When an O atom (bonded to 3 In and 1 Zn; 2.82 Å from the defect) at an O vacancy (charge +2; the missing O was bonded to 3 In and 1 Zn; nearest metals In at 2.0 Å, Zn at 2.4 Å, In at 2.5 Å, In at 2.6 Å and Zn at 3.2 Å) in a-InZnO (In:Zn = 2:1) is calculated with DFT (r2SCAN) (remark: such values missed their lab check; a learned potential made the glass), the quadrupole coupling C_Q of ¹⁷O is -1.75 MHz and the field-gradient asymmetry η is 0.87.